First-principles data

compound; space group; functional; result
ordered In0.5Ga0.5Sb; P3m1; MACE-MPA-0 (machine-learned potential); "Voigt–Reuss–Hill shear modulus 21.80 GPa; Hill-averaged Young's modulus 56.20 GPa; C11 74.74 GPa; C12 34.59 GPa; C13 23.81 GPa; C33 85.83 GPa"
SnZrHfGeO8; Pmmm; MACE-MPA-0 (machine-learned potential); "Voigt–Reuss–Hill shear modulus 89.01 GPa; Hill-averaged Young's modulus 230.9 GPa; maximum zone-centre vibrational frequency of the computational cell 788.8 cm-1; mixing enthalpy with respect to Pmmm HfSn2GeO8 and Pmmm HfZr2GeO8 3.252 meV/atom; Hill-averaged Poisson ratio 0.297; vL (polycrystal) 6.782 km/s"
Ga4AsN3; P-43m; DFT (PBEsol); "Voigt–Reuss–Hill shear modulus 72.55 GPa; Hill-averaged Young's modulus 184.9 GPa; mixing enthalpy with respect to F-43m GaAs and F-43m GaN 290.8 meV/atom; Hill-averaged Poisson ratio 0.274; Vickers hardness (empirical model) 10.96 GPa; vL (polycrystal) 6.264 km/s"
TiCdPAs; R3m; DFT (PBE); "Voigt–Reuss–Hill shear modulus 11.38 GPa; Hill-averaged Young's modulus 31.97 GPa; C11 81.72 GPa; C12 56.51 GPa"
Al3Ga3As5P; Cm; GFN1-xTB (tight binding); "Voigt–Reuss–Hill shear modulus 30.40 GPa; Hill-averaged Young's modulus 78.57 GPa; maximum zone-centre vibrational frequency of the computational cell 380.2 cm-1; mixing enthalpy with respect to P1 GaAlAs2 and P1 GaAlP2 -12.23 meV/atom; Hill-averaged Poisson ratio 0.292; Vickers hardness (empirical model) 4.590 GPa"
Sn2Cu3Ag3; Pm; PET-OMAD-S (machine-learned potential); "Voigt–Reuss–Hill shear modulus 28.59 GPa; Hill-averaged Young's modulus 78.33 GPa"
SnSrO2; P2_1/c; SevenNet-l3i5+D3(BJ) (machine-learned potential); "Voigt–Reuss–Hill shear modulus 27.20 GPa; Hill-averaged Young's modulus 69.25 GPa; maximum zone-centre vibrational frequency of the computational cell 419.7 cm-1; Hill-averaged Poisson ratio 0.273; vL (polycrystal) 3.883 km/s; transverse acoustic velocity vT in polycrystalline form 2.170 km/s"
Ti3TaSi4; Pmmm; PET-MAD-S 1.6 (machine-learned potential); "Voigt–Reuss–Hill shear modulus 62.22 GPa; Hill-averaged Young's modulus 162.5 GPa; Hill-averaged Poisson ratio 0.306"
ZrHfBa8O12; R-3; SevenNet-0 (machine-learned potential); "Voigt–Reuss–Hill shear modulus 36.51 GPa; Hill-averaged Young's modulus 94.33 GPa; maximum zone-centre vibrational frequency of the computational cell 573.2 cm-1; mixing enthalpy with respect to R-3c Ba4HfO6 and R-3c Ba4ZrO6 -0.075 meV/atom; Hill-averaged Poisson ratio 0.292; vL (polycrystal) 4.487 km/s"
Y2LaH6F3; R-3m; DFT (r2SCAN); "Voigt–Reuss–Hill shear modulus 30.49 GPa; Hill-averaged Young's modulus 79.48 GPa; maximum zone-centre vibrational frequency of the computational cell 1370 cm-1; mixing enthalpy with respect to P6/mmm LaH2F and P6/mmm YH2F 8.087 meV/atom"
ZrMoTe8; P422; PET-OMAD-S (machine-learned potential); "Voigt–Reuss–Hill shear modulus 16.57 GPa; Hill-averaged Young's modulus 42.97 GPa; C11 83.62 GPa; C12 10.71 GPa; C13 11.25 GPa; C33 82.76 GPa"
RhCoPt2; C2/m; MACE-MPA-0 (machine-learned potential); "Voigt–Reuss–Hill shear modulus 103.0 GPa; Hill-averaged Young's modulus 271.1 GPa; Hill-averaged Poisson ratio 0.317; vL (polycrystal) 4.908 km/s; transverse acoustic velocity vT in polycrystalline form 2.542 km/s; elastic Debye temperature θD 348.4 K"